{"compound": "HfSnS2Se2", "space_group": "P-3m1", "method": "r²SCAN+rVV10", "enthalpy of formation [eV atom⁻¹]": -1.06}